Calculated properties

CaAg9Al2 (space group I41/amd), (312) surface; r²SCAN; surface formation energy: 0.96 J/m2
tetragonal ordered CdTe0.2S0.8 (space group I-4m2); HSE; calculated Eg (direct): 1.43 eV; calculated SOC-corrected band gap: 1.21 eV; vs measured: CdTe0.2S0.8 (alloy, wurtzite, P63mc): optical gap 2.0 eV (film, direct allowed transition, optical transmission)
orthorhombic ScLi5Cl8 (space group Cmmm), metal: Li; r²SCAN; reduction potential vs. Li: 1.02 V; theoretical Li capacity of the first reduction plateau: 52 mAh/g; anodic limit vs. Li: 4.14 V; gravimetric capacity from lithium released in the initial oxidation step: 369 mAh/g
trigonal BiHgAs (space group P3m1); r2SCAN+rVV10; crystal density: 9.79 g cm⁻³; signed distance to the hull of all other phases (positive above): 84 meV atom⁻¹; cohesive energy (E_coh): 2.06 eV/atom; density of states at the Fermi level: 0.27 per eV per atom
tetragonal Ni3Ti5 (space group P4/mmm); PBEsol+DMFT at 600 K with a fixed double counting, paramagnetic; gap in the paramagnetic DMFT spectral function: 0.0 eV; DMFT mass enhancement: 1.26; Sommerfeld parameter γ per f.u. in dynamical mean-field theory (DMFT): 25.4 mJ/(mol K²); maximum DMFT instantaneous local moment √⟨m_z²⟩: 1.66 μ_B; largest long-time local moment (z component, paramagnetic DMFT): 0.21 μ_B
tetragonal NbHfO4 (space group I41md); r²SCAN; shear modulus G: 86 GPa; E-modulus: 229 GPa
orthorhombic Ni4LaSi (space group Cmmm), (221) facet, no spin; r²SCAN; surface formation energy: 1.72 J/m2
tetragonal CuHfSi2 (space group P4/nmm); r²SCAN; crystal density: 8.23 g cm⁻³; signed distance to the hull of all other phases (positive above): 9 meV atom⁻¹; cohesive energy (E_coh): 5.39 eV/atom; density of states at the Fermi level: 0.34 per eV per atom